Simulation summary

crystal  space group  case  functional  remark  result
tetragonal Cs2InCrI5Cl  I4mm, tetragonal  -  MACE-MPA-0 (machine-learned potential)  not the ground state; doubtful: the cell and its end members may not have kept one structure  energy of mixing ΔE_mix (reference states: Cs2InCrCl6 and Cs2InCrI6, both in space group Fm-3m) 3.216 meV atom⁻¹
monoclinic Ni2Cu(001) slab  C2/c, monoclinic  slab thickness = 10.1 Å  PBEsol  -  electronic density of states near the Fermi level (within about 0.2 eV) 1.661 states/eV per atom; spin polarisation in the vicinity of the Fermi level -74.74 %; largest atomic spin magnetic moment 0.563 μB
rhombohedral CdAlSbS(11-20) slab  R3m, rhombohedral  slab thickness = 6.4 Å  r2SCAN  -  γ_surf 0.51 J/m^2
IrO2  P42/mnm  Zr substituting for Ir, 1 in 8  optB88-vdW  doubtful: it includes the strain energy of another functional's geometry  substitution energy E_sub -7.16 eV
monoclinic Sn4PtS3Se7  Cm, monoclinic  -  rev-vdW-DF2  -  calculated energy band gap 0.80 eV
rhombohedral Rb3Na2AuSb2  R-3m, rhombohedral  -  r²SCAN+D4  -  heat of formation -0.56 eV atom⁻¹
PtSe  P42/m  -  HSE06  -  density 11.59 g/cm³; average nearest-neighbor distance 2.433 Å; a-axis length 6.736 Å; c-axis length 6.925 Å; mean bond length at the Se site for 4-fold coordination 2.446 Å
hexagonal TaRuGe(11-20) slab  P-6m2, hexagonal  slab thickness = 8.5 Å  PET-OMAD-S (machine-learned potential)  -  γ_surf 2.35 J/m^2